formula	system	theory	remark	¹¹⁵In C_Q [MHz]
amorphous In-Zn-O with In:Zn = 2:1	In atom (bonded to 5 O at 2.04 to 2.32 Å), defect-free, melt-quenched sample 7	HSE06 on r²SCAN geometries	such values missed their lab check, which had only other elements; a learned potential made the glass	281
amorphous 5:1:6 indium-gallium-zinc oxide	In atom (bonded to 6 O; 3.92 Å from the defect) at an O vacancy holding two H (charge +2; as one H on metal and a hydroxyl; the missing O was bonded to 4 Zn; nearest metals Zn at 1.9 Å, Zn at 1.9 Å, Zn at 2.0 Å, Zn at 2.0 Å and Ga at 3.6 Å)	LAK on r²SCAN geometries	such values missed their lab check, which had only other elements; a learned potential made the glass	227
amorphous 10:1:1 indium-gallium-zinc oxide	In atom (bonded to 6 O; 3.79 Å from the defect) at two interstitial H from a split H2 (charge 0; as one H on metal and a hydroxyl; the metals nearest to either H are In at 1.9 Å, In at 2.0 Å, In at 2.5 Å, In at 2.6 Å and In at 2.7 Å)	HSE06 on r²SCAN geometries	such values missed their lab check, which had only other elements; a learned potential made the glass	335
amorphous In-Zn-O with In:Zn = 1:1	In atom (bonded to 6 O; 3.57 Å from the defect) at an O vacancy (charge 0; the missing O was bonded to 2 In and 2 Zn; nearest metals In at 1.4 Å, Zn at 1.7 Å, In at 2.6 Å, Zn at 2.7 Å and Zn at 3.0 Å)	LAK on r²SCAN geometries	such values missed their lab check, which had only other elements; a learned potential made the glass; it may ionize in a larger cell	-179
amorphous 3:2:1 indium-gallium-zinc oxide	In atom (bonded to 5 O at 2.08 to 2.16 Å), defect-free, melt-quenched sample 6	HSE06 on r²SCAN geometries	such values missed their lab check, which had only other elements; a learned potential made the glass	-131
amorphous In-Ga-O with In:Ga = 1:2	In atom (bonded to 5 O; 3.03 Å from the defect) at an O vacancy with one H 4.3 Å away (charge +1; as H on metal; the missing O was bonded to 1 In and 2 Ga; the metals nearest to the vacant site are Ga at 1.9 Å, In at 2.0 Å, Ga at 2.3 Å, In at 2.9 Å and Ga at 3.5 Å)	HSE06 on r²SCAN geometries	such values missed their lab check, which had only other elements; a learned potential made the glass	320
InGaZnO₄ (amorphous)	In atom (bonded to 5 O; to 6 O without the defect; 2.57 Å from the defect) at an O vacancy holding one H (charge -1; as H on metal; the missing O was bonded to 2 In and 2 Zn; nearest metals Zn at 1.8 Å, Zn at 2.0 Å, In at 2.1 Å, In at 2.6 Å and Zn at 3.8 Å)	LAK on r²SCAN geometries	such values missed their lab check, which had only other elements; a learned potential made the glass; it may ionize in a larger cell; metals trap two of the electrons, and in HSE06 such forms are almost never as stable as charge +1	278
amorphous In-Ga-Zn oxide (In:Ga:Zn = 2:3:1)	In atom (bonded to 6 O; 3.86 Å from the defect) at interstitial H (charge +1; as a hydroxyl; nearest metals In at 2.5 Å, In at 2.6 Å, In at 2.8 Å, In at 2.9 Å and Ga at 3.1 Å)	LAK on r²SCAN geometries	such values missed their lab check, which had only other elements; a learned potential made the glass	223